First-principles data

Within GGA-PBEsol, tetragonal HfAu5Zn4 (No. 123) (-1% biaxial strain parallel to (001)) is found to have an electronic density of states near the Fermi level (within about 0.2 eV) of 0.368 states/eV per atom and an average in-plane normal stress (+ tensile, − compressive) of -1.106 GPa.
Within r²SCAN, Zr6TiV3Ag2 (Cmmm) (remark: doubtful) is found to have a V/N of 19.8 Å³ per atom.
triclinic Pt8SeS7 (No. 1) (-1.6% uniaxial strain parallel to [010]) was studied in HSE, where its distance from sulfur to the furthest atom in its first coordination sphere equals 2.371 angstrom and its mean lateral strain ε_lat equals 0.545 %.
tetragonal Ba3HfGeO7 (No. 107) was studied in r²SCAN, where its V/N equals 14.8 Å³ per atom.